With r²SCAN+rVV10, we obtain for BiSBr (Pnma) a static relative permittivity of 32.
Calculations on rhombohedral LiIn(CO₃)₂ (R3̄, rhombohedral) with HSE06 yield a static relative permittivity of 9.
Calculations on cubic NaLi₂Sb (F4̄3m, cubic) with r²SCAN yield a static relative permittivity of 39.
Calculations on SrAg2I4 (I422) with r²SCAN+rVV10 yield a static relative permittivity of 10.
In the lab, Na2SO4 (Fddd) shows a static permittivity of 7.9 (298 K). Calculations on tetragonal Na₂SO₄ (I4̄, tetragonal) with r²SCAN yield a static relative permittivity of 7.
With r²SCAN, we obtain for cubic CaPa₂N₄ (Fd3̄m, cubic) a static relative permittivity of 23.
Calculations on rhombohedral Li₃AlF₆ (R3, rhombohedral) with PBEsol yield a static relative permittivity of 8.
Calculations on orthorhombic Ca₂TiO₄ (Pbca, orthorhombic) with r²SCAN yield a static relative permittivity of 60.
Calculations on monoclinic Sr₃As₈P₆ (P2₁/c, monoclinic) with r²SCAN+rVV10 yield a static relative permittivity of 16.
With r²SCAN, we obtain for monoclinic Li₂HfSe₃ (C2/m, monoclinic) a static relative permittivity of 24.
Calculations on monoclinic LaBN₂ (P2₁, monoclinic) with r²SCAN yield a static relative permittivity of 22.
Calculations on alpha-quartz BeF₂ (P3₁21, trigonal) with r²SCAN+rVV10 yield a static relative permittivity of 4.
Calculations on tetragonal NaTl₂TaTe₄ (I4̄2m, tetragonal) with r²SCAN+rVV10 yield a static relative permittivity of 21.
With r²SCAN, we obtain for cubic Ag₃Ir(CN)₆ (Im3̄m, cubic) a static relative permittivity of 2.
Calculations on KNbMoO6 (Cc) with r²SCAN yield a static relative permittivity of 38.
Calculations on trigonal Na₃Ac₃Se₂S₄ (P3̄m1, trigonal) with r²SCAN yield a static relative permittivity of 13.
With r²SCAN, we obtain for trigonal NaCuTa₂N₄ (P3̄m1, trigonal) a static relative permittivity of 338.
With r²SCAN+rVV10, we obtain for orthorhombic NbO₂I (Ama2, orthorhombic) a static relative permittivity of 14.
Experiment gives Mg2P2O7 (α, P21/c) a static permittivity of 6.1 (ceramic, microwave frequency). Calculations on thortveitite-type Mg₂P₂O₇ with r²SCAN+rVV10 yield a static relative permittivity of 8.
Calculations on tetragonal Rb₂MgCl₄ (I4/mmm, tetragonal) with r²SCAN+rVV10 yield a static relative permittivity of 6.
Calculations on trigonal NaAlMo₂O₈ (P3̄m1, trigonal) with r²SCAN yield a static relative permittivity of 8.
With r²SCAN+rVV10, we obtain for triclinic SrS₃O₁₀ (P1, triclinic) a static relative permittivity of 6.
Experimentally, PbWO4 (I41/a) has a static permittivity of 21.4 (ceramic, microwave frequency). With r²SCAN, we obtain for scheelite-type PbWO₄ (I4₁/a, tetragonal) a static relative permittivity of 24.
With r²SCAN+rVV10, we obtain for orthorhombic LiAlSiSe₄ (I222, orthorhombic) a static relative permittivity of 7.
With r²SCAN, we obtain for LaB3N4 (P-62c) a static relative permittivity of 14.
With r²SCAN, we obtain for rhombohedral Cs₅AgCl₄ (R3̄m, rhombohedral) a static relative permittivity of 6.
Calculations on orthorhombic LiSCN (Pmn2₁, orthorhombic) with r²SCAN yield a static relative permittivity of 8.
With r²SCAN, we obtain for hexagonal Tl₃PO₄ (P6₃, hexagonal) a static relative permittivity of 13.
Calculations on monoclinic Na₂Ga₂S₃ (C2/m, monoclinic) with r²SCAN yield a static relative permittivity of 10.
Calculations on α-Li₃BN₂ with r²SCAN+rVV10 yield a static relative permittivity of 16.
Calculations on scheelite-type LuVO₄ with r²SCAN yield a static relative permittivity of 16.
Calculations on monoclinic Na₃PO₄ (P2₁/m, monoclinic) with r²SCAN yield a static relative permittivity of 6.